Simulation summary

When a Cd–H defect pair (Cd_{In}–H_{i}) in InP (charge 0, atom: P with 1 Cd at 2.48 Å and 3 In at 2.54 to 2.55 Å, 2.5 Å from the defect) is calculated with r²SCAN ΔSCF (remark: such values missed their lab check, which had only other elements; one k-point can split like atoms by about 0.3 eV), the P 2p XPS chemical shift relative to the defect-free host is -0.15 eV, the initial-state term of ΔEB(P 2p) (defective minus perfect crystal) is -0.17 eV and the final-state term of the P 2p CLS (referenced to the defect-free bulk) is 0.02 eV.
When Ga on P's site in zinc-blende GaP (space group F-43m) (charge -2, atom: P with 4 Ga at 2.33 to 2.39 Å, 3.9 Å from the defect) is calculated with HSE06 ΔSCF on r²SCAN geometries (remark: such values missed their lab check, which had only other elements; one k-point can split like atoms by about 0.3 eV), the P 2p XPS chemical shift relative to the defect-free host is -0.68 eV.